Calculated properties

Compound, Space group, System, Functional, Result
orthorhombic perovskite YInO3, -, -1.6% biaxial strain in the (010) plane, DFT-r2SCAN, "lowest zone-center optical phonon frequency (negative if imaginary) 71.54 cm^-1; average electronic part of the relative permittivity 4.191; n_avg (long-wavelength limit, mean over directions) 2.047"
full-Heusler HfCo2Ga, -, -, BEEF-vdW, lowest zone-center optical phonon frequency (negative if imaginary) 183.2 cm^-1
Cs2MgTiTe4, I-42m, -, PET-OMat-S (machine-learned potential), lowest zone-center optical phonon frequency (negative if imaginary) 29.37 cm^-1
KAlF2Cl2, "P4/mmm, tetragonal", -, DFT-r2SCAN, lowest zone-center optical phonon frequency (negative if imaginary) 109.7 cm^-1
Pb4GeSn3, Amm2, -, DFT-r2SCAN, lowest zone-center optical phonon frequency (negative if imaginary) 17.40 cm^-1
Nb2CSb, "R-3m, rhombohedral", -, PET-OMat-S (machine-learned potential), lowest zone-center optical phonon frequency (negative if imaginary) 91.52 cm^-1
Ag2GeTe2S, Cmc21, at 2 GPa, GAM, lowest zone-center optical phonon frequency (negative if imaginary) 17.45 cm^-1
Pd2PtSn, "P4/mmm, tetragonal", -, MACE-MPA-0 (machine-learned potential), lowest zone-center optical phonon frequency (negative if imaginary) 94.57 cm^-1